Calculated properties

[HSE06 on r2SCAN geometries] amorphous-phase InGaZnO4, O atom (bonded to 2 In, 1 Ga and 1 Zn; to 1 In, 1 Ga and 1 Zn without the defect; 2.54 Å from the defect) at interstitial H (charge -1; as H on metal; nearest metals Zn at 1.6 Å, Zn at 1.7 Å, In at 3.2 Å, In at 3.2 Å and Ga at 3.3 Å) (remark: such values missed their lab check; a learned potential made the glass; usually not the lowest form at this charge): quadrupole coupling C_Q of ¹⁷O = -2.36 MHz